Relaxed structures from a DFT study of SiH3N(CH3)2 adsorbed on Si-terminated Mo3Si(110) precovered with 14.8 F per nm²

They can include metastable forms and reference structures, such as a clean host or a free molecule. Learned potentials proposed many of the starting structures, and made any amorphous part.

A slab (F20Mo48Si24), relaxed in rev-vdW-DF2 with the first 32 atoms held:
92
Lattice="11.9807 0 0 -3.9936 11.2955 0 0 0 22.5" pbc="T T F"
Si 5.99 0 6
Si 9.984 1.412 6
Si 1.997 2.824 6
Si 5.99 4.236 6
Si -1.997 5.648 6
Si 1.997 7.06 6
Si 5.99 8.472 6
Si -1.997 9.884 6
Mo 0.499 0.706 6.865
Mo 3.494 0.706 6.865
Mo -0.499 3.53 6.865
Mo 8.486 3.53 6.865
Mo 4.493 6.354 6.865
Mo 7.488 6.354 6.865
Mo 0.499 9.178 6.865
Mo 3.494 9.178 6.865
Mo 7.987 0.706 7.729
Mo 5.99 2.118 7.729
Mo 3.994 3.53 7.729
Mo 1.997 4.942 7.729
Mo 0 6.354 7.729
Mo -1.997 7.766 7.729
Mo 7.987 9.178 7.729
Mo 5.99 10.589 7.729
Mo 1.498 2.118 8.594
Mo 10.483 2.118 8.594
Mo 6.489 4.942 8.594
Mo 9.485 4.942 8.594
Mo 2.496 7.766 8.594
Mo 5.491 7.766 8.594
Mo -1.498 10.589 8.594
Mo 1.498 10.589 8.594
Si 4.006 1.419 9.423
Si 7.967 2.796 9.409
Si 0.023 4.241 9.409
Si 3.991 5.628 9.413
Si 0.013 8.46 9.433
Si 4.004 9.894 9.426
Si 7.966 11.29 9.414
Si 7.956 7.07 9.456
Mo -1.457 6.4 10.348
Mo -2.509 9.128 10.27
Mo 9.402 0.647 10.415
Mo 6.524 0.759 10.402
Mo 5.449 3.467 10.4
Mo 2.528 3.579 10.392
Mo 1.458 6.28 10.387
Mo 6.541 9.249 10.408
Mo 3.995 7.751 11.039
Mo 1.977 0.715 11.116
Mo -0.043 2.122 11.061
Mo 9.974 3.548 11.057
Mo 8.001 4.93 11.051
Mo 2.004 9.156 11.139
Mo -0.004 10.585 11.114
Mo 5.985 6.299 11.196
Mo 4.398 1.899 11.981
Mo 7.573 2.335 11.984
Mo 0.382 4.768 11.979
Mo 3.528 5.154 11.959
Mo 8.611 7.699 12.024
Mo -0.507 7.92 11.991
Mo 4.357 10.409 12.011
Mo 7.644 10.775 11.986
Si 6.133 8.305 12.747
Si -1.999 9.892 12.826
Si 9.796 5.588 12.934
Si 10.331 1.858 13.177
Si 1.66 10.878 13.185
Si 1.768 2.038 13.29
Si 2.107 7.736 13.259
Si 6.059 5.094 13.42
F 2.304 6.062 13.605
F 5.639 1.265 13.665
F 1.354 3.639 13.672
F 6.749 3.594 13.73
F 10.687 0.299 13.822
F 8.716 1.75 13.76
F -0.642 5.437 13.759
F 5.272 9.301 13.797
F 3.269 10.867 13.812
F 3.342 2.261 13.889
F 4.473 4.597 13.855
F 0.546 7.718 13.936
F 7.318 8.019 13.931
F 9.012 5.177 14.296
F 10.84 2.732 14.423
F -1.809 10.101 14.42
F 2.935 8.218 14.542
F 0.951 10.353 14.522
F 1.16 1.325 14.582
F 6.367 5.809 14.81

A slab (F20Mo48Si24), relaxed in rev-vdW-DF2 with the first 32 atoms held:
92
Lattice="11.9807 0 0 -3.9936 11.2955 0 0 0 22.5" pbc="T T F"
Si 5.99 0 6
Si 9.984 1.412 6
Si 1.997 2.824 6
Si 5.99 4.236 6
Si -1.997 5.648 6
Si 1.997 7.06 6
Si 5.99 8.472 6
Si -1.997 9.884 6
Mo 0.499 0.706 6.865
Mo 3.494 0.706 6.865
Mo -0.499 3.53 6.865
Mo 8.486 3.53 6.865
Mo 4.493 6.354 6.865
Mo 7.488 6.354 6.865
Mo 0.499 9.178 6.865
Mo 3.494 9.178 6.865
Mo 7.987 0.706 7.729
Mo 5.99 2.118 7.729
Mo 3.994 3.53 7.729
Mo 1.997 4.942 7.729
Mo 0 6.354 7.729
Mo -1.997 7.766 7.729
Mo 7.987 9.178 7.729
Mo 5.99 10.589 7.729
Mo 1.498 2.118 8.594
Mo 10.483 2.118 8.594
Mo 6.489 4.942 8.594
Mo 9.485 4.942 8.594
Mo 2.496 7.766 8.594
Mo 5.491 7.766 8.594
Mo -1.498 10.589 8.594
Mo 1.498 10.589 8.594
Si 4.028 1.415 9.395
Si 7.985 2.813 9.424
Si -0.005 4.262 9.415
Si 7.995 7.09 9.405
Si -0.032 8.474 9.414
Si 4.024 9.891 9.427
Si 7.983 11.266 9.418
Si 4.012 5.664 9.464
Mo 2.521 3.599 10.278
Mo 9.453 0.659 10.408
Mo 6.567 0.774 10.393
Mo 5.421 3.491 10.393
Mo 1.482 6.294 10.404
Mo -1.45 6.428 10.402
Mo -2.558 9.102 10.419
Mo 6.52 9.261 10.422
Mo 2.01 0.755 11.034
Mo 7.983 4.952 11.043
Mo 2.002 9.184 11.014
Mo 0.004 2.136 11.089
Mo 9.981 3.567 11.13
Mo 6.01 6.403 11.117
Mo 0.048 10.617 11.127
Mo 3.968 7.763 11.184
Mo 4.275 1.987 11.964
Mo 7.666 2.252 11.999
Mo 0.432 4.75 11.995
Mo 8.311 7.53 12
Mo -0.294 7.894 11.97
Mo 4.324 10.453 11.991
Mo 7.626 10.851 12.006
Mo 3.431 4.946 12.059
Si 6.035 4.334 12.718
Si -1.852 9.976 12.694
Si 1.972 2.785 12.83
Si 10.458 1.898 13.228
Si 9.783 5.044 13.243
Si 5.709 8.015 13.232
Si 2.562 7.502 13.316
Si 1.274 11.031 13.304
F 9.367 6.638 13.709
F 0.884 7.382 13.691
F 2.923 11.146 13.683
F 10.752 0.289 13.808
F 8.841 1.675 13.763
F 6.799 3.231 13.786
F 7.333 8.381 13.759
F -1.265 8.813 13.792
F 5.203 9.55 13.81
F 4.921 1.305 13.935
F 4.907 4.656 13.905
F -0.615 5.227 13.897
F -2.92 10.546 13.852
F 2.763 5.967 13.975
F 1.837 2.384 14.399
F 11.048 2.599 14.54
F 9.067 4.394 14.524
F 5.373 7.173 14.557
F 2.905 8.41 14.59
F 0.806 10.231 14.607

A slab (F20Mo48Si24), relaxed in rev-vdW-DF2 with the first 32 atoms held:
92
Lattice="11.9807 0 0 -3.9936 11.2955 0 0 0 22.5" pbc="T T F"
Si 5.99 0 6
Si 9.984 1.412 6
Si 1.997 2.824 6
Si 5.99 4.236 6
Si -1.997 5.648 6
Si 1.997 7.06 6
Si 5.99 8.472 6
Si -1.997 9.884 6
Mo 0.499 0.706 6.865
Mo 3.494 0.706 6.865
Mo -0.499 3.53 6.865
Mo 8.486 3.53 6.865
Mo 4.493 6.354 6.865
Mo 7.488 6.354 6.865
Mo 0.499 9.178 6.865
Mo 3.494 9.178 6.865
Mo 7.987 0.706 7.729
Mo 5.99 2.118 7.729
Mo 3.994 3.53 7.729
Mo 1.997 4.942 7.729
Mo 0 6.354 7.729
Mo -1.997 7.766 7.729
Mo 7.987 9.178 7.729
Mo 5.99 10.589 7.729
Mo 1.498 2.118 8.594
Mo 10.483 2.118 8.594
Mo 6.489 4.942 8.594
Mo 9.485 4.942 8.594
Mo 2.496 7.766 8.594
Mo 5.491 7.766 8.594
Mo -1.498 10.589 8.594
Mo 1.498 10.589 8.594
Si 7.994 2.785 9.395
Si -0.022 4.263 9.416
Si 3.966 5.647 9.414
Si 8.022 7.074 9.416
Si -0.046 8.478 9.431
Si 4.01 9.879 9.419
Si -3.978 11.252 9.43
Si 3.978 1.394 9.465
Mo 5.449 3.477 10.261
Mo 9.434 0.612 10.384
Mo 6.498 0.76 10.384
Mo 2.553 3.56 10.393
Mo 1.444 6.266 10.397
Mo -1.422 6.428 10.432
Mo -2.572 9.097 10.431
Mo 6.516 9.236 10.416
Mo -0.008 2.11 11.001
Mo 7.953 4.907 11.035
Mo 1.994 9.154 11.014
Mo 9.963 3.442 11.148
Mo 5.99 6.342 11.076
Mo 2.005 0.766 11.184
Mo 3.955 7.743 11.151
Mo 0.046 10.617 11.192
Mo 7.504 2.323 11.956
Mo 0.452 4.695 11.976
Mo 3.679 5.031 11.981
Mo 8.244 7.485 12.039
Mo -0.265 7.976 12.029
Mo 4.378 10.424 11.98
Mo 7.519 10.843 11.996
Mo 4.533 2.17 12.053
Si 9.932 5.491 12.695
Si -1.979 9.933 12.723
Si 6.05 4.314 12.809
Si 2.545 7.328 13.245
Si 5.624 7.927 13.226
Si 9.954 2.163 13.327
Si 1.358 10.9 13.347
Si 1.821 2.058 13.365
F 10.417 0.558 13.676
F 1.244 3.636 13.699
F 0.893 7.15 13.68
F 3.019 10.751 13.687
F -0.795 5.254 13.816
F 7.245 8.202 13.778
F -1.331 8.78 13.835
F 5.238 9.482 13.814
F -3.226 10.27 13.837
F 5.405 1.189 13.92
F 2.899 5.772 13.912
F 9.075 6.397 13.851
F 8.364 1.921 13.951
F 3.321 2.483 13.982
F 6.405 4.529 14.38
F 5.242 7.057 14.516
F 2.87 8.213 14.543
F 10.577 2.821 14.644
F 1.195 1.377 14.672
F 0.789 10.191 14.665

A slab (F20Mo48Si24), relaxed in rev-vdW-DF2 with the first 32 atoms held:
92
Lattice="11.9807 0 0 -3.9936 11.2955 0 0 0 22.5" pbc="T T F"
Si 5.99 0 6
Si 9.984 1.412 6
Si 1.997 2.824 6
Si 5.99 4.236 6
Si -1.997 5.648 6
Si 1.997 7.06 6
Si 5.99 8.472 6
Si -1.997 9.884 6
Mo 0.499 0.706 6.865
Mo 3.494 0.706 6.865
Mo -0.499 3.53 6.865
Mo 8.486 3.53 6.865
Mo 4.493 6.354 6.865
Mo 7.488 6.354 6.865
Mo 0.499 9.178 6.865
Mo 3.494 9.178 6.865
Mo 7.987 0.706 7.729
Mo 5.99 2.118 7.729
Mo 3.994 3.53 7.729
Mo 1.997 4.942 7.729
Mo 0 6.354 7.729
Mo -1.997 7.766 7.729
Mo 7.987 9.178 7.729
Mo 5.99 10.589 7.729
Mo 1.498 2.118 8.594
Mo 10.483 2.118 8.594
Mo 6.489 4.942 8.594
Mo 9.485 4.942 8.594
Mo 2.496 7.766 8.594
Mo 5.491 7.766 8.594
Mo -1.498 10.589 8.594
Mo 1.498 10.589 8.594
Si 3.997 1.445 9.402
Si 7.984 2.807 9.414
Si 0.008 4.24 9.438
Si 3.991 5.616 9.407
Si 7.978 7.074 9.441
Si 0.012 8.461 9.412
Si 4.002 9.902 9.398
Si -3.983 11.28 9.45
Mo 9.472 0.654 10.397
Mo 6.53 0.781 10.359
Mo 5.455 3.485 10.396
Mo 2.524 3.574 10.401
Mo 1.459 6.274 10.38
Mo -1.472 6.447 10.394
Mo -2.536 9.132 10.359
Mo 6.533 9.237 10.364
Mo 8.008 4.935 11.046
Mo 3.961 7.723 11.036
Mo 0.041 10.637 11.045
Mo -0.071 2.084 11.127
Mo 9.983 3.561 11.066
Mo 2.011 9.203 11.133
Mo 1.981 0.741 11.155
Mo 6.013 6.32 11.177
Mo 4.399 10.392 11.944
Mo 4.449 1.898 11.967
Mo 7.544 2.263 11.976
Mo 0.485 4.745 12.017
Mo 3.549 5.162 11.968
Mo -0.41 8.002 11.96
Mo 8.334 7.807 12.101
Mo 7.613 10.572 12.099
Si 9.943 5.619 12.72
Si 5.695 8.328 12.758
Si -1.713 10.038 12.768
Si 2.075 7.667 13.197
Si 1.962 10.791 13.169
Si 10.494 1.878 13.301
Si 1.891 1.989 13.334
Si 6.13 5.112 13.386
F 5.921 1.21 13.547
F 2.203 5.982 13.587
F 8.835 1.816 13.709
F 1.473 3.593 13.694
F 6.798 3.602 13.714
F 8.005 9.176 13.683
F -0.776 5.292 13.821
F 10.77 0.327 13.916
F 3.492 2.216 13.917
F 4.55 4.69 13.888
F 9.047 6.429 13.893
F 0.506 7.682 13.924
F 3.534 10.745 13.919
F 5.654 8.308 14.366
F -1.672 10.135 14.373
F 2.891 8.141 14.492
F 1.116 10.382 14.467
F 10.911 2.748 14.579
F 1.287 1.317 14.651
F 6.595 5.826 14.733

A slab (C2F20H9Mo48NSi25), relaxed in rev-vdW-DF2 with the first 32 atoms held:
105
Lattice="11.9807 0 0 -3.9936 11.2955 0 0 0 25" pbc="T T F"
Si 5.99 0 6
Si 9.984 1.412 6
Si 1.997 2.824 6
Si 5.99 4.236 6
Si -1.997 5.648 6
Si 1.997 7.06 6
Si 5.99 8.472 6
Si -1.997 9.884 6
Mo 0.499 0.706 6.865
Mo 3.494 0.706 6.865
Mo -0.499 3.53 6.865
Mo 8.486 3.53 6.865
Mo 4.493 6.354 6.865
Mo 7.488 6.354 6.865
Mo 0.499 9.178 6.865
Mo 3.494 9.178 6.865
Mo 7.987 0.706 7.729
Mo 5.99 2.118 7.729
Mo 3.994 3.53 7.729
Mo 1.997 4.942 7.729
Mo 0 6.354 7.729
Mo -1.997 7.766 7.729
Mo 7.987 9.178 7.729
Mo 5.99 10.589 7.729
Mo 1.498 2.118 8.594
Mo 10.483 2.118 8.594
Mo 6.489 4.942 8.594
Mo 9.485 4.942 8.594
Mo 2.496 7.766 8.594
Mo 5.491 7.766 8.594
Mo -1.498 10.589 8.594
Mo 1.498 10.589 8.594
Si 11.972 0.003 9.44
Si 4.002 1.432 9.403
Si 8.017 2.809 9.447
Si 0.01 4.263 9.405
Si 3.997 5.634 9.412
Si 7.998 7.093 9.416
Si -0.004 8.472 9.421
Si 4.01 9.898 9.415
Mo 6.531 0.763 10.285
Mo 9.441 0.63 10.434
Mo 5.473 3.481 10.381
Mo 2.543 3.619 10.372
Mo 1.47 6.311 10.394
Mo -1.446 6.43 10.39
Mo -2.533 9.142 10.411
Mo 6.561 9.247 10.393
Mo 8.015 4.968 11.034
Mo 4.003 7.754 11.024
Mo 2.019 0.762 11.127
Mo 0.037 2.153 11.055
Mo 9.992 3.603 11.136
Mo 5.998 6.343 11.12
Mo 0.019 10.6 11.1
Mo 2.024 9.173 11.15
Mo 4.445 1.933 11.961
Mo 7.417 2.205 12.004
Mo 0.459 4.718 11.965
Mo 3.557 5.134 11.995
Mo 8.394 7.577 11.99
Mo -0.421 7.982 11.971
Mo 7.643 10.742 12.018
Mo 4.388 10.367 12.129
Si 9.967 1.578 12.694
Si 6 0.008 12.795
Si 5.805 8.314 12.88
Si 1.961 2.338 13.166
Si -1.564 10.456 13.238
Si 9.864 4.893 13.307
Si 6.208 5.039 13.305
Si 2.119 7.909 13.322
F 1.888 4.049 13.565
F 6.635 3.45 13.717
F 2.811 6.436 13.709
F 9.468 6.503 13.681
F 7.367 8.361 13.737
F -1.435 8.819 13.739
F 10.853 0.738 13.849
F 8.739 1.888 13.832
F 0.579 7.358 13.823
F -3.163 10.437 13.844
F 3.553 2.338 13.902
F 4.646 4.78 13.907
F -0.524 5.045 13.918
H 4.621 10.645 14.018
F 5.093 7.915 14.309
F 1.858 11.26 14.421
F 1.166 1.915 14.5
F 6.852 5.747 14.592
F -0.882 11.062 14.559
F 9.247 4.262 14.65
F 2.445 8.673 14.687
H 6.353 9.957 15.629
Si 4.985 10.515 15.643
H 10.157 2.428 16.054
H 3.868 9.685 16.116
H 7.625 2.304 16.166
H 11.086 0.941 16.407
N 8.985 0.703 16.462
H 6.877 0.751 16.634
C 10.184 1.509 16.663
C 7.745 1.403 16.792
H 10.247 1.808 17.723
H 7.767 1.717 17.849

A slab (C2F20H9Mo48NSi25), relaxed in rev-vdW-DF2 with the first 32 atoms held:
105
Lattice="11.9807 0 0 -3.9936 11.2955 0 0 0 25" pbc="T T F"
Si 5.99 0 6
Si 9.984 1.412 6
Si 1.997 2.824 6
Si 5.99 4.236 6
Si -1.997 5.648 6
Si 1.997 7.06 6
Si 5.99 8.472 6
Si -1.997 9.884 6
Mo 0.499 0.706 6.865
Mo 3.494 0.706 6.865
Mo -0.499 3.53 6.865
Mo 8.486 3.53 6.865
Mo 4.493 6.354 6.865
Mo 7.488 6.354 6.865
Mo 0.499 9.178 6.865
Mo 3.494 9.178 6.865
Mo 7.987 0.706 7.729
Mo 5.99 2.118 7.729
Mo 3.994 3.53 7.729
Mo 1.997 4.942 7.729
Mo 0 6.354 7.729
Mo -1.997 7.766 7.729
Mo 7.987 9.178 7.729
Mo 5.99 10.589 7.729
Mo 1.498 2.118 8.594
Mo 10.483 2.118 8.594
Mo 6.489 4.942 8.594
Mo 9.485 4.942 8.594
Mo 2.496 7.766 8.594
Mo 5.491 7.766 8.594
Mo -1.498 10.589 8.594
Mo 1.498 10.589 8.594
Si 0.015 0.007 9.438
Si 3.998 1.435 9.412
Si 7.994 2.809 9.429
Si 0.013 4.235 9.436
Si 3.985 5.634 9.421
Si 0.003 8.457 9.409
Si 3.985 9.903 9.412
Si 7.995 7.074 9.456
Mo -2.559 9.134 10.298
Mo 6.528 9.234 10.269
Mo 9.447 0.667 10.39
Mo 6.519 0.772 10.363
Mo 5.45 3.483 10.395
Mo 2.525 3.584 10.402
Mo 1.458 6.279 10.387
Mo -1.464 6.438 10.393
Mo 7.975 4.948 11.036
Mo -0.07 2.099 11.118
Mo 9.978 3.614 11.116
Mo 4.014 7.765 11.069
Mo -0.02 10.594 11.057
Mo 1.979 0.744 11.156
Mo 6.024 6.34 11.168
Mo 1.996 9.178 11.168
Mo 4.469 1.887 11.961
Mo 7.521 2.237 11.989
Mo 0.486 4.751 12.008
Mo 3.551 5.179 11.971
Mo -0.463 8.009 11.968
Mo 4.444 10.39 11.953
Mo 7.549 10.558 12
Mo 8.422 7.897 12.192
Si 5.954 8.446 12.793
Si -1.954 9.99 12.777
Si 2.036 7.657 13.211
Si 1.973 10.696 13.209
Si 10.558 1.688 13.258
Si 9.843 4.888 13.299
Si 6.117 5.069 13.338
Si 1.946 1.971 13.352
F 5.926 1.117 13.537
F 2.167 5.968 13.577
F 9.441 6.492 13.645
F 8.902 1.64 13.673
F 6.648 3.514 13.71
F 1.525 3.562 13.7
F 3.561 2.218 13.917
F 4.533 4.781 13.919
F -0.573 5.13 13.927
F 0.445 7.652 13.937
F 3.537 10.661 13.948
F 10.867 0.162 13.957
H 8.321 8.393 14.168
F 5.641 8.349 14.395
F -1.675 10.167 14.375
F 11.029 2.531 14.547
F 2.834 8.092 14.536
F 1.11 10.335 14.514
F 9.115 4.29 14.599
F 6.701 5.779 14.65
F 1.4 1.301 14.698
Si 8.318 8.491 15.788
H 8.003 9.926 15.987
H -0.954 6.394 16.21
H 7.297 7.505 16.19
H -0.245 8.869 16.3
H 9.312 6.012 16.539
N -2.199 8.076 16.561
C -1.84 6.683 16.802
H -1.483 10.049 16.8
C -1.144 9.015 16.922
H -1.596 6.538 17.868
H -0.863 8.852 17.977

A slab (C2F20H9Mo48NSi25), relaxed in rev-vdW-DF2 with the first 32 atoms held:
105
Lattice="11.9807 0 0 -3.9936 11.2955 0 0 0 25" pbc="T T F"
Si 5.99 0 6
Si 9.984 1.412 6
Si 1.997 2.824 6
Si 5.99 4.236 6
Si -1.997 5.648 6
Si 1.997 7.06 6
Si 5.99 8.472 6
Si -1.997 9.884 6
Mo 0.499 0.706 6.865
Mo 3.494 0.706 6.865
Mo -0.499 3.53 6.865
Mo 8.486 3.53 6.865
Mo 4.493 6.354 6.865
Mo 7.488 6.354 6.865
Mo 0.499 9.178 6.865
Mo 3.494 9.178 6.865
Mo 7.987 0.706 7.729
Mo 5.99 2.118 7.729
Mo 3.994 3.53 7.729
Mo 1.997 4.942 7.729
Mo 0 6.354 7.729
Mo -1.997 7.766 7.729
Mo 7.987 9.178 7.729
Mo 5.99 10.589 7.729
Mo 1.498 2.118 8.594
Mo 10.483 2.118 8.594
Mo 6.489 4.942 8.594
Mo 9.485 4.942 8.594
Mo 2.496 7.766 8.594
Mo 5.491 7.766 8.594
Mo -1.498 10.589 8.594
Mo 1.498 10.589 8.594
Si 4.012 1.433 9.407
Si 7.978 2.821 9.414
Si 0.012 4.247 9.419
Si 3.985 5.624 9.404
Si 7.989 7.072 9.422
Si 4.007 9.909 9.382
Si 7.984 11.282 9.405
Si -0.026 8.468 9.474
Mo -1.471 6.412 10.342
Mo 9.457 0.658 10.39
Mo 6.541 0.781 10.394
Mo 5.441 3.473 10.414
Mo 2.546 3.579 10.387
Mo 1.426 6.312 10.387
Mo -2.507 9.102 10.39
Mo 6.556 9.263 10.396
Mo 2.027 0.68 11.024
Mo 3.983 7.784 10.973
Mo 2.018 9.142 11.043
Mo 0.004 2.099 11.091
Mo 9.998 3.548 11.1
Mo 8.004 4.97 11.106
Mo 5.969 6.373 11.111
Mo 0.108 10.605 11.127
Mo 3.549 5.119 11.945
Mo 4.365 10.383 11.901
Mo 4.308 1.936 11.995
Mo 7.633 2.323 11.958
Mo 0.352 4.818 11.977
Mo 8.436 7.556 12.003
Mo 7.622 10.761 11.973
Mo -0.503 7.795 12.333
Si -1.962 5.603 12.933
Si -1.773 10.097 12.852
Si 6.189 4.567 13.036
Si 10.22 1.827 13.093
Si 1.381 2.272 13.231
Si 5.738 7.713 13.275
F 2.853 8.28 13.346
Si 1.372 10.84 13.351
F 5.343 9.338 13.63
F 3.047 10.905 13.63
F 8.613 1.534 13.707
F 3.005 2.472 13.696
F 6.578 3.018 13.714
F 4.619 4.44 13.742
F 2.467 5.863 13.676
Si 1.529 7.304 13.675
F -3.343 9.89 13.658
F 10.636 0.292 13.756
H -0.725 8.787 13.765
F 1.033 3.819 13.851
F 5.071 1.077 13.951
F 7.27 7.841 13.954
F -1.272 10.822 14.243
F 6.812 5.29 14.342
F 10.56 2.693 14.42
F 0.946 1.445 14.538
F 4.939 7.121 14.539
F 1.104 9.988 14.689
Si -1.456 7.507 14.78
N -1.793 5.703 15.011
H -2.772 8.13 15.031
H 0.309 5.301 15.137
F 1.581 7.385 15.281
H 8.185 6.097 15.633
C -0.606 5.107 15.695
H -0.736 4.031 15.821
H 8.717 4.4 15.831
C 9.02 5.454 15.901
H -0.614 7.854 15.953
H -0.506 5.59 16.678
H 9.323 5.672 16.937

A slab (C2F20H9Mo48NSi25), relaxed in rev-vdW-DF2 with the first 32 atoms held:
105
Lattice="11.9807 0 0 -3.9936 11.2955 0 0 0 25" pbc="T T F"
Si 5.99 0 6
Si 9.984 1.412 6
Si 1.997 2.824 6
Si 5.99 4.236 6
Si -1.997 5.648 6
Si 1.997 7.06 6
Si 5.99 8.472 6
Si -1.997 9.884 6
Mo 0.499 0.706 6.865
Mo 3.494 0.706 6.865
Mo -0.499 3.53 6.865
Mo 8.486 3.53 6.865
Mo 4.493 6.354 6.865
Mo 7.488 6.354 6.865
Mo 0.499 9.178 6.865
Mo 3.494 9.178 6.865
Mo 7.987 0.706 7.729
Mo 5.99 2.118 7.729
Mo 3.994 3.53 7.729
Mo 1.997 4.942 7.729
Mo 0 6.354 7.729
Mo -1.997 7.766 7.729
Mo 7.987 9.178 7.729
Mo 5.99 10.589 7.729
Mo 1.498 2.118 8.594
Mo 10.483 2.118 8.594
Mo 6.489 4.942 8.594
Mo 9.485 4.942 8.594
Mo 2.496 7.766 8.594
Mo 5.491 7.766 8.594
Mo -1.498 10.589 8.594
Mo 1.498 10.589 8.594
Si 3.996 1.426 9.417
Si 8.006 2.83 9.44
Si 0.007 4.258 9.393
Si 4.009 5.632 9.441
Si 7.97 7.062 9.446
Si 0.004 8.439 9.423
Si 4.003 9.895 9.424
Si 7.98 11.279 9.401
Mo 6.531 0.763 10.347
Mo 2.563 3.596 10.296
Mo 9.423 0.671 10.4
Mo 5.457 3.485 10.388
Mo 1.508 6.29 10.381
Mo -1.461 6.428 10.394
Mo -2.528 9.121 10.394
Mo 6.541 9.281 10.404
Mo 4.032 7.751 11.035
Mo 0 10.562 11.031
Mo 2.014 0.682 11.117
Mo 0.008 2.11 11.056
Mo 7.983 4.916 11.091
Mo 10.031 3.599 11.186
Mo 5.97 6.355 11.214
Mo 2.01 9.159 11.152
Mo 0.505 4.738 11.929
Mo 7.535 2.27 11.98
Mo 8.464 7.541 11.988
Mo -0.482 7.989 12.003
Mo 4.326 10.469 12.002
Mo 7.589 10.897 11.992
Mo 4.456 2.025 12.083
Mo 3.522 4.9 12.155
Si 1.922 2.711 12.715
Si 6.017 8.399 12.727
Si 1.727 11.099 12.9
F 7.268 4.131 13.11
Si 10.224 2.011 13.204
H 5.822 1.902 13.269
Si 10.156 5.043 13.3
Si 2.148 7.995 13.366
Si -1.831 10.84 13.363
F 10.276 0.33 13.605
F -2.099 6.729 13.584
F 2.615 6.42 13.687
F -1.436 9.249 13.724
F 3.291 11.258 13.716
Si 6.088 5.649 13.799
F 7.382 8.426 13.777
F 5.167 9.372 13.812
F 8.661 2.044 13.896
F -0.219 5.154 13.946
F 0.571 7.713 13.935
F -3.422 10.656 13.938
H 3.381 4.52 14.023
Si 4.316 3.276 14.225
F 1.601 2.634 14.316
F 1.074 10.768 14.351
F 11.033 2.436 14.523
F 5.176 6.873 14.491
F 7.454 6.066 14.576
F 2.708 0.258 14.685
F 9.488 4.562 14.673
F 2.76 8.643 14.696
H 7.234 3.012 15.034
N 5.551 4.346 15.125
H 3.726 2.612 15.42
C 6.645 3.552 15.771
H 3.919 5.537 15.89
H 7.31 4.23 16.32
C 4.803 5.005 16.255
H 6.184 2.837 16.469
H 5.471 5.72 16.753
H 4.494 4.225 16.964

A slab (C2F20H9Mo48NSi25), relaxed in rev-vdW-DF2 with the first 32 atoms held:
105
Lattice="11.9807 0 0 -3.9936 11.2955 0 0 0 25" pbc="T T F"
Si 5.99 0 6
Si 9.984 1.412 6
Si 1.997 2.824 6
Si 5.99 4.236 6
Si -1.997 5.648 6
Si 1.997 7.06 6
Si 5.99 8.472 6
Si -1.997 9.884 6
Mo 0.499 0.706 6.865
Mo 3.494 0.706 6.865
Mo -0.499 3.53 6.865
Mo 8.486 3.53 6.865
Mo 4.493 6.354 6.865
Mo 7.488 6.354 6.865
Mo 0.499 9.178 6.865
Mo 3.494 9.178 6.865
Mo 7.987 0.706 7.729
Mo 5.99 2.118 7.729
Mo 3.994 3.53 7.729
Mo 1.997 4.942 7.729
Mo 0 6.354 7.729
Mo -1.997 7.766 7.729
Mo 7.987 9.178 7.729
Mo 5.99 10.589 7.729
Mo 1.498 2.118 8.594
Mo 10.483 2.118 8.594
Mo 6.489 4.942 8.594
Mo 9.485 4.942 8.594
Mo 2.496 7.766 8.594
Mo 5.491 7.766 8.594
Mo -1.498 10.589 8.594
Mo 1.498 10.589 8.594
Si 0.015 0.008 9.438
Si 3.998 1.435 9.412
Si 7.994 2.809 9.429
Si 0.013 4.235 9.436
Si 3.984 5.634 9.421
Si 0.004 8.457 9.409
Si 3.985 9.903 9.412
Si 7.995 7.074 9.456
Mo -2.559 9.134 10.298
Mo 6.528 9.234 10.269
Mo 9.446 0.667 10.39
Mo 6.519 0.771 10.363
Mo 5.45 3.482 10.395
Mo 2.525 3.584 10.402
Mo 1.458 6.279 10.387
Mo -1.464 6.438 10.392
Mo 7.974 4.948 11.035
Mo -0.07 2.099 11.119
Mo 9.978 3.615 11.116
Mo 4.014 7.764 11.069
Mo -0.02 10.594 11.058
Mo 1.98 0.745 11.156
Mo 6.024 6.34 11.169
Mo 1.996 9.178 11.169
Mo 4.469 1.886 11.962
Mo 7.521 2.236 11.989
Mo 0.486 4.751 12.008
Mo 3.551 5.18 11.97
Mo -0.463 8.009 11.968
Mo 4.444 10.389 11.953
Mo 7.549 10.557 12
Mo 8.422 7.897 12.192
Si 5.954 8.446 12.793
Si -1.953 9.991 12.777
Si 2.037 7.661 13.214
Si 1.974 10.698 13.208
Si 10.563 1.69 13.261
Si 9.845 4.888 13.3
Si 6.118 5.068 13.338
Si 1.949 1.972 13.351
F 5.928 1.118 13.537
F 2.169 5.971 13.578
F 9.444 6.492 13.645
F 8.906 1.642 13.671
F 6.651 3.514 13.71
F 1.528 3.564 13.699
F 3.564 2.22 13.917
F 4.534 4.779 13.918
F -0.571 5.13 13.927
F 0.445 7.655 13.939
F 3.538 10.662 13.948
F 10.871 0.163 13.957
H 8.329 8.396 14.172
F 5.644 8.347 14.396
F -1.675 10.17 14.375
F 2.835 8.095 14.538
F 1.111 10.336 14.514
F 11.031 2.532 14.551
F 9.118 4.293 14.601
F 1.403 1.303 14.698
F 6.701 5.779 14.65
Si 8.318 8.496 15.792
H 7.984 9.926 15.99
H -0.92 6.448 16.196
H 7.31 7.496 16.192
H -0.254 8.932 16.322
H 9.356 6.032 16.527
N -2.195 8.103 16.567
C -1.809 6.715 16.794
H -1.517 10.089 16.814
C -1.16 9.061 16.937
H -1.558 6.564 17.859
H -0.885 8.904 17.994
